Computed values

| Compound | Space group | Method | Electronic density of states near the Fermi level (within about 0.2 eV) [states/eV per atom] | Near-EF spin polarization [%] | Highest spin moment of any atom [μ_B] |
|---|---|---|---|---|---|
| MnNi6Hg | P4/mmm | LDA | 1.474 | 1.34 | 2.487 |